First-principles data

According to r2SCAN, a thin (001)-oriented layer of niobium carbide (~11 Å thick, outermost Nb replaced by Hf) has a near-Fermi-level density of states (DOS, window half-width ≈ 0.2 eV) of 0.270 states/eV per atom.

At the r2SCAN level, a neutral vacancy on the molybdenum sublattice (V_Mo) in α-molybdenum diboride [P6/mmm, hexagonal] (supercell size: 24 atoms) shows a near-Fermi-level density of states (DOS, window half-width ≈ 0.4 eV) of 0.437 states/eV per atom.

At the PBEsol level, orthorhombic PdPt2Ni [Pmmm, orthorhombic] shows a magnetization M of 0.4 μ_B/atom.

At the r2SCAN level, the (110) surface of TaW [Cmme] (9.2 Å film) shows a near-Fermi-level density of states (DOS, window half-width ≈ 0.2 eV) of 0.950 states/eV per atom.

At the r2SCAN level, a thin (110)-oriented layer of titanium aluminide (~8 Å thick ({100} of the parent cubic lattice)) shows a computed band-gap energy of 0.0 eV.

At the PBEsol level, the (100) face of tetragonal TiAu3 [I4/mmm, tetragonal] (6.4 Å thick film) shows an E_vac − EF of 4.8 eV.

At the r2SCAN level, SrPd2Ge2 [I4/mmm] shows a near-Fermi-level density of states (DOS, window half-width ≈ 0.4 eV) of 0.507 states/eV per atom.

At the SevenNet-0 (machine-learned potential) level, the (111) surface of L12 Pt3Ni [Pm-3m] (4.5 Å film) (remark: not the ground state) shows an E_surf of 1.5 J/m².

According to rSCAN, a neutral C interstitial in AlB2-type TiB2 [P6/mmm] (24-atom cell, B-rich) (remark: doubtful: it includes the strain energy of another functional's geometry) has a defect formation enthalpy ΔHf of 6.3 eV.

Experiment gives bulk LiTaO3 (R3c) a band gap of 4.7 eV. At the r2SCAN level, the (11-20) face of ferroelectric lithium tantalate [R3c, rhombohedral] (10.4 Å thick film) shows a computed band-gap energy of 4.0 eV.

At the ADP (force field) level, the (11-20) face of rhombohedral TaCu [R-3m, rhombohedral] (9.8 Å thick film) shows an E_surf of 2.2 J/m².

At the PBE level, the (11-20) face of rhombohedral ordered CdSe0.5Te0.5 [R3m, rhombohedral] (9.1 Å thick film) shows an average distance from each atom to its closest neighbor of 2.683 angstrom, a film thickness t from the outermost nuclear positions of 7.576 angstrom and a shortest interatomic distance d_min of 2.622 angstrom.

According to LDA, a hafnium-on-silicon substitution (Hf_Si) in stishovite (silica) [P42/mnm, tetragonal] (on 1 of 8 sublattice sites) (remark: doubtful: it includes the strain energy of another functional's geometry) has a substitution energy of 0.0 eV.

At the GFN1-xTB (tight binding) level, monoclinic ordered Si0.5Ge0.5 [Cm, monoclinic] shows an atomic volume of 23 Å3/atom.

At the EAM (force field) level, the (010) face of orthorhombic WMo2 [Cmmm, orthorhombic] (13.3 Å thick film) shows an E_surf of 2.5 J/m².

According to PBE, the (111) face of AuCu3-type ScIn3 [Pm-3m, cubic] (10.3 Å thick film) has an E_vac − EF of 4.0 eV.

According to r2SCAN+rVV10, an arsenic-on-sulfur substitution (As_S) (next to 3 Mo) in trigonal TiMoS2Se2 [P3m1, trigonal] (on 1 of 8 sublattice sites) has a near-Fermi-level density of states (DOS, window half-width ≈ 0.4 eV) of 0.351 states/eV per atom.

According to PBE, monoclinic LiMg2Sn [Cm, monoclinic] (remark: doubtful: it includes the strain energy of another functional's geometry) has a formation energy per atom of -0.1 eV per atom.

According to MACE-MPA-0 (machine-learned potential), a neutral aluminum-on-indium antisite defect (Al_In) in monoclinic ordered Sc0.25In0.5Al0.25N [C2/m, monoclinic] (32-atom supercell, referenced to the pure elements) has a defect formation enthalpy ΔHf of -2.7 eV.

At the r2SCAN level, a neutral germanium-on-silicon antisite defect (Ge_Si) (site 1 of 3) in trigonal ordered Ge0.75Si0.25 [P3m1, trigonal] (36-atom supercell, Ge-rich conditions) (remark: doubtful: it includes the strain energy of another functional's geometry) shows a defect formation enthalpy ΔHf of 0.1 eV.

At the PBE+D3(BJ) level, a 2D slab of ordered In0.5Ga0.5Se shows a CBM depth below vacuum of 4.1 eV.

At the PBE level, a neutral vacancy on the sulfur sublattice (V_S) in trigonal ordered CdS0.5Se0.5 [P3m1, trigonal] (36-atom supercell, referenced to the pure elements) shows a defect formation enthalpy ΔHf of 2.7 eV.

At the PBEsol level, the (010) surface of Al3GaP4 [Cm] (3.9 Å film) shows an E_vac − E_VBM of 6.0 eV.

According to HSEsol, the (100) face of orthorhombic ScAlPAs [Pmn21, orthorhombic] (8.2 Å thick film) (remark: doubtful: the cells may differ in a second way, such as a distortion that only some of them made, so their differences needn't come from the stated change) has a CBM depth below vacuum of 3.7 eV.

According to PBE, a neutral As-on-In antisite (site 1 of 5) in In5AlAs6 [Cm] (36-atom cell, from the pure elements) (remark: doubtful: it includes the strain energy of another functional's geometry) has a defect formation enthalpy ΔHf of 1.5 eV.

According to PBE, a titanium-on-indium substitution (Ti_In) in rhombohedral ordered Sc0.5In0.5N [R-3m, rhombohedral] (on 1 of 8 sublattice sites) has a lattice parameter a of 3.253 angstrom, a c lattice constant of 31.70 angstrom, an average distance from the dopant site to its 6 nearest neighbors of 2.213 angstrom and a ΔV_atom/V_atom of -1.440 %.

At the PBEsol level, TaGa2Al [I-4m2] shows an atomic volume of 16 Å3/atom.

According to PBE, Cd substituting for In (site 1 of 6) in In6PAs3Sb2 [P3m1] (1 in 18) (remark: doubtful: the moment doesn't fit the electron count, so bands are partly filled on this k-mesh) has a cell spin magnetic moment of 0.778 μB and a maximum local spin moment of 0.053 μB.

At the PBEsol level, rock-salt zirconium nitride [Fm-3m, cubic] shows a near-Fermi-level density of states (DOS, window half-width ≈ 0.4 eV) of 0.337 states/eV per atom.

According to r2SCAN, a zinc-on-gallium substitution (Zn_Ga) in orthorhombic ordered Ga0.5Al0.5As0.5Sb0.5 [Pmm2, orthorhombic] (on 1 of 8 sublattice sites) has a lattice parameter a of 4.171 angstrom, a lattice parameter b of 4.179 angstrom, a c lattice constant of 5.929 angstrom, an average distance from the dopant site to its 4 nearest neighbors of 2.543 angstrom and a ΔV_atom/V_atom of -0.299 %.

According to PBEsol, orthorhombic GaAl2P2As [Imm2, orthorhombic] has a computed Eg (direct) of 1.451 eV.

At the r2SCAN level, a tellurium-on-antimony substitution (Te_Sb) in trigonal ordered GaAs0.5Sb0.5 [P3m1, trigonal] (on 1 of 9 sublattice sites) shows a lattice parameter a of 4.182 angstrom, a c lattice constant of 6.872 angstrom, an average distance from the dopant site to its 4 nearest neighbors of 2.724 angstrom and a ΔV_atom/V_atom of 0.626 %.